Computed values

RbKZn2P2 in P-3m1 was studied in GGA-PBEsol (remark: doubtful), where its εs equals 12.0.

V2CO in No. 160 was studied in PET-OMAD-S (machine-learned potential), where its compression modulus equals 256 GPa.

Within GFN1-xTB (tight binding), B3NP2 in No. 44 (+3.6% [001] uniaxial strain) is found to have an average volume per atom of 9.9 Å³/atom.

Within SevenNet-l3i5 (machine-learned potential), ordered RuAl0.75In2.25 in No. 1 ((001)-plane biaxial strain: +1.2%) is found to have an average volume per atom of 21.8 Å³/atom.

Within GGA-PBEsol, Ba2CuAuO4 in P4/mmm (-3% biaxial strain in the (100) plane, other dimensions held) is found to have a ⟨dNN⟩ of 2.102 Å, a d_min(Cu–first shell) of 1.843 Å and a longest Cu bond length in the first coordination shell of 1.900 Å.

La2NiZn in Amm2 was studied in HSE, where its electronic DOS in a window of about ±0.2 eV centered on the Fermi energy equals 0.717 states/eV per atom and its average Fermi velocity equals 2.551 10⁵ m/s.

Within r²SCAN, SrPd2GaP in No. 107 is found to have a lowest optical phonon frequency at Γ (imaginary shown as negative) of 71.04 cm⁻¹.

When unstrained SrSnO3 (Pnma) is measured, the band gap is 4.16 eV. SrSnO3 in No. 63 (-1.6% [100] uniaxial strain) was studied in SCAN, where its computed energy gap equals 3.11 eV.